Calculated properties

Ge–Ge scission by F⁻ in aqueous media (germanium modeled as the Ge(GeH3)2F–GeH3 cluster), associative attack at 1 molar etchant, with 3 more water molecules included explicitly by LC-ωPBE-D3(BJ)/SMD//B3LYP-D4 (remark: this method missed its lab check; ωB97M-V's barriers for Ge and SiGe are far above those from measured etch rates) => Δ‡G at 25 °C (greatest increase from the reactants or any preceding local minimum) 148.0 kJ/mol, log10 k (Eyring, per bond, k in s⁻¹, 25 °C, 1 M etchant) -13.1
Ta-doped polar orthorhombic (Pca2_1) ZrO2 with Ta on 12.5% of the cation sites and compensating vacancies on 3.12% of the cation sites, stress-free, one Zr27Ta4O64 SQS, monodomain, 1 = long axis, 3 = polarization direction with fluorite as the nonpolar reference by r²SCAN+rVV10 (remark: not checked against measurements) => stiffness tensor element c44 79 GPa, stiffness tensor element c55 84 GPa, stiffness tensor element c66 119 GPa
Al(N(CH3)2)2I(ads) on aluminum/scandium-terminated Al3Sc(111) by r²SCAN+rVV10//rev-vdW-DF2 (remark: the same calculation in rev-vdW-DF2 missed its lab check; some starts fell apart, so it may be short-lived) => adsorption energy E_ads (negative = bound) -2.30 eV, formation energy relative to Al(s), CH4(g), NH3(g), HI(g) and H2(g) 0.45 eV
gas-phase dissociative attachment (e + Rh(PF3)4 → PF3 + Rh(PF3)3⁻) by B2GP-PLYP-D3(BJ)//ωB97X-D3(BJ) (remark: not checked against measurements) => thermodynamic threshold energy at 0 K -2.01 eV
Ir in Fm-3m, Ga on Ir's site at the intrinsic stacking fault on (111) by r2SCAN (remark: not checked against measurements) => E_seg at the site nearest the fault plane, negative for binding -0.299 eV
gas-phase reaction PH2(NCO) → PH2 + NCO by ωB97M-V//PBE0-D3(BJ) (remark: not checked against measurements) => bond dissociation enthalpy (BDE) at 298 K 352.1 kJ/mol, free energy change ΔG for the reaction at 298 K, 1 bar 308 kJ/mol, free energy change ΔG for the reaction at 500 K, 1 bar 276 kJ/mol, free energy change ΔG for the reaction at 700 K, 1 bar 245 kJ/mol
gaseous n-C3F7OCH3, name: heptafluoropropyl methyl ether by B2GP-PLYP-D3(BJ)//ωB97X-D3(BJ) => ionization energy without geometry relaxation 12.35 eV
single substitutional Ag impurity in the surface plane of Ru(0001) by r²SCAN+rVV10 on rescaled rev-vdW-DF2 geometries (remark: the same calculation in rev-vdW-DF2 missed its lab check on pure metals) => substitution energy E_sub (Ag on the Ru site, elemental solid reference states) 0.16 eV, energy of the impurity at this site relative to the same kind of site 4.2 Å deep (negative means more stable here) -1.60 eV
Cu 5-mer on Si(111) with a complete CH3 termination of one CH3 on every top Si atom, most favorable lying-down configuration by r²SCAN+rVV10 (remark: may include a change of the surface itself; the program warned about an electronic state; the flat form may be barely stable, or a saddle) => shortest Cu-Cu distance in the cluster 2.30 Å, d_min to surface H 2.36 Å, sum of the Bader charges of the cluster atoms 0.07 e, Σm_Hirshfeld over the cluster atoms (spin only) 0.8 μ_B, cluster adhesion energy referenced to the unrelaxed gas-phase cluster in its supported shape (positive means bound) 0.80 eV
bare bixbyite In2O3(111) surface, reaction In(SCH3)3* + 3 H* (on O) → In vacancy holding 3 H + In(SCH3)3(g) at a top In atom (originally bonded to 5 O), surface area of 1.78 nm² per cell by rev-vdW-DF2//r²SCAN+rVV10 (remark: not checked against measurements; a state may be metastable) => energy change on desorption of the etch product 2.84 eV
W2B in I4/mcm, r2SCAN structure by PBEsol + Boltzmann transport with a constant mean free path (remark: not checked against measurements; the lattice has imaginary phonons at 295 K in one or more functionals) => transverse ordinary magnetoresistance Δρ/ρ0 (three-axis mean, B × mean free path = 100 T·nm) 2.1 %, transverse ordinary magnetoresistance Δρ/ρ0 (three-axis mean, B × mean free path = 1000 T·nm) 41 %, three-axis-averaged longitudinal orbital magnetoresistance at Bλ = 100 T·nm 0.84 %, three-axis-averaged longitudinal orbital magnetoresistance at Bλ = 1000 T·nm 15 %
cubic Mo in Im-3m, He–vacancy complex by RPBE on rescaled r²SCAN geometries (remark: not checked against measurements) => base-10 logarithm of the number of vacancies per host atom needed to bind half of the helium atoms at 100 °C -49.3, base-10 logarithm of the number of vacancies per host atom needed to bind half of the helium atoms at 400 °C -27.1, base-10 logarithm of the number of vacancies per host atom needed to bind half of the helium atoms at 800 °C -16.8
bare Cu(110), recoil ejection of Cu from the surface, kick along the outward normal to the Cu atom, which has 7 Cu-Cu bonds to the surface and is outermost, 0.72 nm² cell at 0 K, one trajectory after a recoil of 4.723 eV by r²SCAN molecular dynamics => site-projected magnetic moment of the Cu (atomic spheres) at 14.92 fs 0.00 μ_B, site-projected magnetic moment of the Cu (atomic spheres) at 30.73 fs 0.00 μ_B, site-projected magnetic moment of the Cu (atomic spheres) at 45.58 fs 0.00 μ_B, site-projected magnetic moment of the Cu (atomic spheres) at 66.41 fs 0.00 μ_B, site-projected magnetic moment of the Cu (atomic spheres) at 87.26 fs 0.00 μ_B, site-projected magnetic moment of the Cu (atomic spheres) at 118.49 fs 0.00 μ_B
hydroxylated m-ZrO2(-111) with 4.5 bridging OH/nm², reaction O-H* + Mo(NtBu)2(NMe2)2 → O-Mo(NtBu)(NHtBu)(NMe2)2* (Mo(NtBu)2(NMe2)2 = bis(tert-butylimido)bis(dimethylamido)molybdenum), A = 1.33 nm² per cell by r²SCAN+rVV10 (remark: not checked against measurements; the product is barely a minimum) => energy change of reaction from isolated reactants to adsorbed products -1.92 eV
alpha-BeO, hydrogen-boron pair (H_i–B_Be), charge -2, C1 symmetry, local vibrational mode: the 3rd highest of 3, a bend or wag of H across its bond to B by r2SCAN => Δω_harm (¹¹B→¹⁰B at defect B) 2.3 cm⁻¹
an isolated pair of neutral Li atoms, lowest electronic state found, spin-unrestricted by scalar-relativistic ωB97M-V (remark: unlike r2SCAN's) => excess of α over β electrons at an interatomic distance of 0.5 Å 0.00, excess of α over β electrons at an interatomic distance of 0.6 Å 0.00, excess of α over β electrons at an interatomic distance of 0.7 Å 0.00, excess of α over β electrons at an interatomic distance of 0.8 Å 0.00, excess of α over β electrons at an interatomic distance of 0.9 Å 0.00, excess of α over β electrons at an interatomic distance of 1 Å 0.00